Calculated properties

perovskite SrHfO₃ with 1 Ga and 1 Ta both substituting for Hf per 8 formula units (lowest arrangement found, stress-free, space group P-1, pseudocubic axes a ≤ b ≤ c, single domain at 0 K and fixed strain) was studied in GGA-PBEsol (remark: the same calculation in r2SCAN+rVV10 missed its lab check), where its isotropic average of the static dielectric tensor equals 33.2, its εs along a equals 33.0, its static εr along b equals 31.2 and its εc(0) equals 35.2.
calcium-doped Hf₀.₅Zr₀.₅O₂ in the polar Pca2_1 phase, Ca on 6.25% of cation sites with compensating V_O on 3.12% of O sites ((001) growth plane, +2% biaxial strain, disorder represented by a single quasi-random Hf₁₅Zr₁₅Ca₂O₆₂ supercell) was studied in r²SCAN+rVV10 (remark: not checked against measurements), where its εr^S (static, mean) equals 24.9, its static relative permittivity εr along the film normal at constant strain equals 26.6, its direction-averaged optical permittivity equals 4.75, its static dielectric constant along the long a axis at fixed strain equals 21.3, its low-frequency dielectric constant along [010], clamped cell equals 26.7 and its κ along the polar axis c (static, fixed strain) equals 26.6.
Within GGA-PBEsol, tetragonal (P42/nmc) HfO2 with Y on 12.5% of the cation sites and compensating vacancies on 3.12% of the O sites (clamped to the polar phase's (111) plane at 0% biaxial strain, in its own lowest orientation, one quasi-random Hf28Y4O62 cell) (remark: the same calculation in r2SCAN+rVV10 missed its lab check; the tetragonal cell is distorted, and is tetragonal only on average) is found to have an εr^S (static, mean) of 32.7, a static εzz at fixed strain, z along the film normal and the fourfold axis at about 55° to z of 28.1, a lowest principal low-frequency permittivity at constant strain, electronic plus ionic of 27.8, an intermediate principal static dielectric constant (strain-clamped) of 30.2 and a largest principal static εr at constant strain of 40.1.
monoclinic (P21/c) Hf0.5Zr0.5O2 with Al on 12.5% of the cation sites and W on 6.25% of the cation sites (stress-free, one quasi-random Hf13Zr13Al4W2O64 cell) was studied in r²SCAN+rVV10, where its εr^S (static, mean) equals 20.4, its lowest principal low-frequency permittivity at constant strain, electronic plus ionic equals 15.5, its intermediate principal static dielectric constant (strain-clamped) equals 20.5 and its largest principal static εr at constant strain equals 25.2.
Within r²SCAN+rVV10, polar orthorhombic (Pca21) HfO2 with La on 6.25% of the cation sites, Si on 3.12% of the cation sites and compensating vacancies on 1.56% of the O sites (stress-free, one quasi-random Hf29La2SiO63 cell) (remark: a more distorted form of the stress-free polar phase is lower) is found to have an εr^S (static, mean) of 22.3, a static dielectric constant along the long a axis at fixed strain of 19.1, a low-frequency dielectric constant along [010], clamped cell of 24.4 and a κ along the polar axis c (static, fixed strain) of 23.3.
Within GGA-PBEsol, P42/nmc-phase HfO₂ whose cation sites are 12.5% La and whose O sites are 3.12% vacant, the vacancies compensating the dopant (εxx = εyy = 0% referred to the polar phase's (111) plane, this phase's own lowest-energy orientation, one SQS realization, Hf₂₈La₄O₆₂) (remark: the same calculation in r2SCAN+rVV10 missed its lab check; the tetragonal cell is distorted, and is tetragonal only on average; nearer to cubic than to tetragonal) is found to have an εr^S (static, mean) of 31.6, a static εzz at fixed strain, z along the film normal and the fourfold axis at about 55° to z of 28.2, a lowest principal low-frequency permittivity at constant strain, electronic plus ionic of 26.0, an intermediate principal static dielectric constant (strain-clamped) of 26.5 and a largest principal static εr at constant strain of 42.4.
Within DFT-LDA, a rutile cell of 8 TiO₂ formula units in which germanium replaces 1 of the titanium atoms (monodomain epitaxial (001) film, misfit strain 0%, C2/m symmetry, a ≤ b in the ideal rutile setting, at 0 K and constant strain) (remark: the same calculation in r2SCAN+rVV10 missed its lab check; undoped rutile TiO2 comes out much too soft) is found to have an isotropic average of the static dielectric tensor of 135, a total (electronic + ionic) out-of-plane dielectric constant of 152, an εs along a of 127, a static εr along b of 127 and an εc(0) of 152.
P42/nmc-phase HfO₂ whose cation sites are 6.25% Ba and whose O sites are 3.12% vacant, the vacancies compensating the dopant (εxx = εyy = +2% referred to the polar phase's (001) plane, this phase's own lowest-energy orientation, one SQS realization, Hf₃₀Ba₂O₆₂) was studied in GGA-PBEsol (remark: the same calculation in r2SCAN+rVV10 missed its lab check; the tetragonal cell is distorted, and is tetragonal only on average), where its εr^S (static, mean) equals 29.4, its strain-clamped static relative permittivity normal to the film, fourfold axis perpendicular to the film normal equals 34.4, its lowest principal low-frequency permittivity at constant strain, electronic plus ionic equals 23.0, its intermediate principal static dielectric constant (strain-clamped) equals 30.2 and its largest principal static εr at constant strain equals 34.9.
P21/c ZrO₂ (coherent with the (011) plane of the polar phase at +3% biaxial strain, in its own most stable orientation) was studied in DFT-LDA (remark: not checked against measurements), where its εr^S (static, mean) equals 21.5, its static permittivity normal to the film (at fixed strain, with its long axis at about 45° to the film's normal, its twofold axis in the film's plane and the normal within its obtuse angle) equals 22.0, its direction-averaged optical permittivity equals 5.52, its lowest principal low-frequency permittivity at constant strain, electronic plus ionic equals 18.5, its intermediate principal static dielectric constant (strain-clamped) equals 22.7 and its largest principal static εr at constant strain equals 23.4.
Within r²SCAN, O-deficient, Al-doped monoclinic ZrO₂ (P21/c), 18.8% of cation sites holding Al and 4.69% of O sites empty for charge neutrality (fully relaxed Zr₂₆Al₆O₆₁ supercell, one special quasi-random structure) is found to have an εr^S (static, mean) of 19.9, a lowest principal low-frequency permittivity at constant strain, electronic plus ionic of 17.8, an intermediate principal static dielectric constant (strain-clamped) of 20.2 and a largest principal static εr at constant strain of 21.7.
Within GGA-PBEsol, monoclinic (P21/c) HfO2 with Sc on 6.25% of the cation sites, compensating vacancies on 1.56% of the O sites and uncompensated vacancies on 1.56% of the O sites (stress-free, one quasi-random Hf30Sc2O62 cell) (remark: not checked against measurements) is found to have an εr^S (static, mean) of 18.2, a direction-averaged optical permittivity of 5.12, a lowest principal low-frequency permittivity at constant strain, electronic plus ionic of 15.3, an intermediate principal static dielectric constant (strain-clamped) of 18.9 and a largest principal static εr at constant strain of 20.6.
Within r²SCAN, 12.5 cat.% Ce-doped tetragonal HfO₂ (P42/nmc), dopants filling adjacent cation planes in turn normal to the polar-phase c axis (Hf₂₈Ce₄O₆₄ supercell, zero stress) (remark: the same calculation in r2SCAN+rVV10 missed its lab check; the tetragonal cell is distorted, and is tetragonal only on average) is found to have an εr^S (static, mean) of 30.8, a lowest principal low-frequency permittivity at constant strain, electronic plus ionic of 26.5, an intermediate principal static dielectric constant (strain-clamped) of 32.2 and a largest principal static εr at constant strain of 33.8.